formula & case & theory & remark & Eb(F) referenced to F interstitial 5.0 Å inside a-InGaZnO4, bound > 0, EF = EV of a-InGaZnO4 [eV] & F dissociation energy to interstitial F 5.0 Å into a-InGaZnO4, EF at mid-gap of a-InGaZnO4 [eV] \\
\hline
Al replacing Ga, plus added F, near the interface of an amorphous HfO2 layer on amorphous InGaZnO4 & 1.0 angstroms inside the InGaZnO4 (amorphous) from interface 1 & r2SCAN & one site in one model; the passivant doesn't stay bonded at the defect; includes a wider rearrangement of the stack; not checked against measurements & 1.91 & 0.40 \\